pristine Mo(110), one impact of a neutral 75 eV Ar atom, snapshot at peak force on a projectile launched straight down at a 0 K slab, toward a spot 0.1 Å from the highest Mo atom, on a line 0.10 Å from a top Mo and 1.47 Å from another Mo 2.1 Å below the top
functional: r2SCAN
remark: not checked against measurements; one trajectory, not a mean
potential energy U, with U = 0 for the slab at rest and the projectile infinitely far away: 54.20 eV

restructured bare β-Si3N4(0001) surface, one impact of a neutral 50 eV Ar atom, at normal incidence, lateral offsets 1.78 Å from N (0.8 Å down from the top) and 0.46 Å from Si (1.9 Å down from the top), surface at 0 K, at F_max on the projectile
functional: r2SCAN
remark: not checked against measurements; one trajectory, not a mean
potential energy U, with U = 0 for the slab at rest and the projectile infinitely far away: 24.30 eV

fluorinated m-HfO2(-111) (18.3 F nm⁻²) after 4.6 nm⁻² O → 2 F exchanges, one impact of a neutral 25 eV Ar atom, along the surface normal, aiming point 0.1 Å from the uppermost Hf atom, trajectory missing F 1.2 Å above the top by 1.35 Å and F 1.0 Å above the top by 1.67 Å, 0 K slab, at the instant of maximum force on the projectile
functional: PBEsol on r²SCAN geometries
remark: not checked against measurements; one trajectory, not a mean
potential energy U, with U = 0 for the slab at rest and the projectile infinitely far away: 14.69 eV

GaN(0001), with three Cl for every four top Ga atoms, one impact of a neutral 15 eV Ar atom, incident along the normal, aimed at a point 0.1 Å from the highest atom, which is Cl, on a line that passes 0.13 Å from Cl 2.1 Å above the top and 0.40 Å from Ga at the top, slab at 0 K, at the moment of the greatest force on the projectile
functional: r²SCAN+rVV10 on r²SCAN geometries
remark: not checked against measurements; one trajectory, not a mean
potential energy U, with U = 0 for the slab at rest and the projectile infinitely far away: 8.33 eV

Si(111), with one H on each top Si atom, after 7.8 exchanges per nm² of H for F, one impact of a neutral 25 eV Ar atom, incident along the normal, aimed at a point 0.1 Å from the highest Si atom, on a line that passes 0.10 Å from F 1.6 Å above the top and 0.10 Å from Si at the top, slab at 0 K, at the moment of the greatest force on the projectile
functional: r²SCAN+rVV10 on r²SCAN geometries
remark: not checked against measurements; one trajectory, not a mean
potential energy U, with U = 0 for the slab at rest and the projectile infinitely far away: 12.16 eV

bare a-Al2O3, one impact of a neutral 15 eV Ar atom, incident along the normal, aimed at a point 0.1 Å from the highest Al atom, on a line that passes 0.10 Å from Al 0.5 Å below the top and 1.69 Å from O at the top, slab at 0 K, at the moment of the greatest force on the projectile
functional: PBEsol on r²SCAN geometries
remark: not checked against measurements; one trajectory, not a mean; a learned potential made the glass
potential energy U, with U = 0 for the slab at rest and the projectile infinitely far away: 8.12 eV

Si0.5Ge0.5(100)-(2×1):Cl surface with one Cl bonded to each dimer atom, one impact of a neutral 5 eV H atom, normal-incidence trajectory, lateral offset 0.53 Å from Cl (2.0 Å above top) and 1.22 Å from Ge (at top), T = 0 K, evaluated when the force on the projectile is greatest
functional: RPBE on r²SCAN geometries
remark: not checked against measurements; one trajectory, not a mean
potential energy U, with U = 0 for the slab at rest and the projectile infinitely far away: 3.53 eV

bare MgO(100) slab, one impact of a neutral 50 eV Ar atom, incident along the normal, on a line that passes 1.09 Å from O at the top and 1.11 Å from Mg at the top, slab at 0 K, at the moment of the greatest force on the projectile
functional: r2SCAN
remark: not checked against measurements; one trajectory, not a mean
potential energy U, with U = 0 for the slab at rest and the projectile infinitely far away: 19.43 eV